Q: What does PBEsol on r2SCAN geometries give for boron-site rhodium in hexagonal TaB₂ (P6/mmm, hexagonal) (remark: not checked against measurements)?
A: The defect formation energy of dissolved Rh, chemical potentials fixed by bulk Rh and bulk B is 1.40 eV.